{"formula": "GaAl7N8", "sg": "Cm", "case": "Er on Ga's site, an ordered alloy", "xc": "DD-RSH-CAM", "remark": "4f levels left out", "charge-state transition level (+/0) referenced to the VBM [eV]": 0.67, "charge-state transition level (+/0) under the CBM [eV]": 5.31}
{"formula": "an S vacancy near the interface of amorphous HfO2 on monolayer MoS2", "case": "1.5 Å into the monolayer MoS2 from interface 1, total charge +1, reaction: H in the S vacancy → the vacancy + H on a nearby anion", "xc": "r2SCAN+rVV10", "remark": "one path at one site in one model; the products have a lower arrangement; not checked against measurements", "reverse barrier [eV]": 2.63, "ΔE = E_final − E_initial [eV]": -1.12}